DFT results

Crystal & Symmetry & Theory & Result \\
\hline
C$_{16}$H$_{12}$N$_2$O$_4$PbS & P$\bar{1}$, #2 & r²SCAN+rVV10 & nearest-neighbour H–C distance 1.08 Å; nearest-neighbour C–O distance 1.25 Å; nearest-neighbour N–C distance 1.32 Å; C–C nearest-neighbor distance 1.36 Å; nearest-neighbour C–S distance 1.80 Å; nearest-neighbour Pb–O distance 2.33 Å \\
Ta$_3$Fe & P4/mmm, #123 & r²SCAN + SOC & orbital moment per Fe atom (M ∥ c) 0.067 μB; orbital moment per Fe atom (M ∥ a) 0.067 μB \\
C$_8$H$_{11}$Br$_3$Ti & P$\bar{1}$, #2 & r²SCAN+rVV10 & average net Bader charge per Ti atom 1.83 e; average net Bader charge per C atom -0.10 e; average net Bader charge per H atom 0.05 e; average net Bader charge per Br atom -0.54 e \\
Mg2Hf2Ir3 & R-3m & r²SCAN & nearest-neighbour Hf–Ir distance 2.68 Å; nearest-neighbour Mg–Ir distance 2.70 Å \\